formula & system & functional & remark & result \\
\hline
MgZnO$_2$:Ge (space group Pmc2₁) with Ge substituting 6.25% of Mg, [Ge_Mg] = 1.3×10²¹ cm⁻³ & ordered alloy phase, periodic dopants in the neutral charge state, undoped r2SCAN lattice vectors, spin-orbit effects omitted & r2SCAN & not checked against measurements; one dopant per cell can't show mixed charge states & number of free carriers per dopant in the host's bands 0.00 \\
GaN:Y (P6₃mc) with [Y] = 6.1×10²⁰ cm⁻³ (1.39% of Ga sites) & periodically doped with neutral impurities, r2SCAN cell parameters from before doping, excluding SOC & LAK on r2SCAN geometries & not checked against measurements & number of free carriers per dopant in the host's bands 0.00 \\
diamond (Fd-3m) with Sn_C defects at a concentration of 1.4×10²¹ cm⁻³ (site fraction 0.781%) & periodically doped with neutral impurities, r2SCAN cell parameters from before doping, excluding SOC & LAK on r2SCAN geometries & not checked against measurements & number of free carriers per dopant in the host's bands 0.00 \\
2H-MoS2 (P63/mmc) with O on 2.08% of the S sites (7.7×10²⁰ cm⁻³) & bulk layered crystal, periodic array of neutral dopants, at the undoped r2SCAN+rVV10 lattice, no spin-orbit coupling & r2SCAN on r2SCAN+rVV10 geometries & not checked against measurements & number of free carriers per dopant in the host's bands 0.00 \\
S-doped 2H-MoSe$_2$ (P63/mmc, 6.25% of Se sites substituted, 2.0×10²¹ cm⁻³) & layered bulk, neutral dopants in a periodic supercell, undoped r2SCAN+rVV10 lattice parameters, without SOC & HSE06 on r2SCAN+rVV10 geometries & not checked against measurements & number of free carriers per dopant in the host's bands 0.00; calculated band gap of the undoped host 1.388 eV; calculated gap between the doped cell's filled and empty bands (at the sampled k-points) 1.384 eV \\
InAs (F-43m) at a substitutional Y doping level of 5.6×10²⁰ cm⁻³ (In-site dopant fraction x = 3.12%) & periodic dopant array, charge state q = 0, cell fixed to the undoped r2SCAN+rVV10 lattice, no SOC & TASK on r2SCAN geometries & not checked against measurements & number of free carriers per dopant in the host's bands 0.00 \\
2H-MoS$_2$:Ge (P63/mmc, [Ge] = 7.7×10²⁰ cm⁻³, 2.08% of S sites) & layered bulk, neutral dopants in a periodic supercell, undoped r2SCAN+rVV10 lattice parameters, without SOC & LAK on r2SCAN+rVV10 geometries & not checked against measurements; one dopant per cell can't show mixed charge states & number of free carriers per dopant in the host's bands 0.00 \\